First-principles data

| Compound | Symmetry | Theory | Result |
|---|---|---|---|
| BaSr4Ca15 | P4/mmm, no. 123 | r2SCAN meta-GGA | net magnetic moment μ 0.0 μB per atom |
| Ca11AlBi9 | Iba2 | r2SCAN+rVV10 | energy above the hull (EAH) 0.0 meV/atom; E_coh 3.44 eV/atom; mass per unit volume 6.01 g cm⁻³; ΔH_f (incl. SOC) -0.980 eV/atom |
| Rb5Au2I | I4/mcm | r2SCAN meta-GGA | Rb 4p orbital occupancy per atom 6.0; occupied Rb 4p band center relative to the Fermi level -13.47 eV; Au 5d orbital occupancy per atom 9.9; occupied Au 5d band center relative to the Fermi level -4.14 eV; I 5p orbital occupancy per atom 5.7; occupied I 5p band center relative to the Fermi level -4.77 eV |
| Ba5Ga2Sn | I4/mcm, no. 140 | r2SCAN meta-GGA | DOS(E_F) (with SOC) 0.49 per eV per atom |